Pd3B (Pnma): calculated and measured properties

Resistivity at 300 K
- calculated, r2SCAN meta-GGA: 15 μΩ cm
- experiment: 10 μΩ cm (293 K)

Density
- calculated, DFT (PBEsol): 11.04 g/cm³
- calculated, DFT (PBE): 10.56 g/cm³
- calculated, r2SCAN meta-GGA: 10.78 g/cm³
- experiment: 10.925 g/cm³ (X-ray)

Band gap
- calculated, DFT (PBEsol): 0.00 eV
- calculated, r2SCAN meta-GGA: 0.00 eV
- calculated, DFT (PBE): 0.00 eV
- calculated, r²SCAN+rVV10: 0.00 eV
- experiment: 0 eV (metallic, no gap)